Computed values

Task: estimate the TASK result for Ge on Si's site near the interface of HfO2/SiO2 on Si(001) (0.7 Å into the amorphous SiO2 from interface 2, the first interface of SiO2 with HfO2, at a site bonded to 4 O) (remark: one site in one model; a metastable level in HSE06; includes a wider rearrangement of the stack; not converged with the cell's size; the same calculation in HSE06 missed its lab check).
Answer: (0/-1) charge transition level above the Si VBM 0.48 eV